Calculations on the gas-phase dissociative ionization e⁻ + AlH2(OEt) → AlH(OEt)⁺ + H + 2 e⁻ with r2SCAN-D4//ωB97X-D3(BJ) (remark: not checked against measurements) yield a thermochemical threshold Eth(0 K) of 10.31 eV.